DFT (LDA) gives the neutral aluminum vacancy (V_Al) in aluminium arsenide (I-4m2) (-1% biaxial strain in the (001) plane, 32-atom supercell) (remark: doubtful) a net spin magnetisation per cell of 0.446 μB and a largest on-site spin moment of 0.063 μB.
optB86b-vdW predicts that a (001) film of CoAl (about 12 Å thick (on the ordered crystal's own axes)) has a calculated VBM–CBM gap of 0.00 eV.
DFT-PBEsol predicts that AuCuSn2 (P-3m1) has a near-Fermi-level density of states (DOS, window half-width ≈ 0.2 eV) of 0.321 states/eV per atom, an average Fermi velocity of 11.36 10⁵ m/s, an isotropic shear modulus μ (Hill approximation) of 32.00 GPa, a modulus of elasticity (Hill average) of 86.12 GPa, an elastic stiffness constant C11 of 122.4 GPa and an elastic stiffness constant C12 of 82.71 GPa.
PW91 predicts that a (11-20) thin film of LuMg (~10 Å thick, outermost Lu replaced by Sc) has a vacuum work function of 2.56 eV.
PET-MAD-S 1.6 (machine-learned potential) gives In2Al2As3Sb (Pmm2) a transverse wave speed cT in a polycrystalline solid of 2.451 km s⁻¹ and an elastic Debye temperature θD of 271.0 K.
DFT-PBE predicts that a neutral silver antisite on the barium site (Ag_Ba) in Cu2AgNaBa2O4 (P-1) (supercell of 30 atoms) has a net spin magnetisation per cell of 0.979 μB and a largest on-site spin moment of 0.155 μB.
DFT-PBEsol predicts that the NiCoRu (11-20) surface (P3m1) (t_film = 3.8 Å) has a mean distance to the closest neighbouring atom of 2.351 Å, a film thickness (nucleus to nucleus) of 2.408 Å and a min. internuclear distance of 2.247 Å.
DFT-HSE06 predicts that the (110) surface of AlN (Fm-3m) (4.3 Å film) has an ionization potential of 5.11 eV. In experiments on AlN (P63mc), the ionisation energy is 9.5 eV (air-exposed epitaxial film, unchanged after sputter and anneal, synchrotron ARUPS).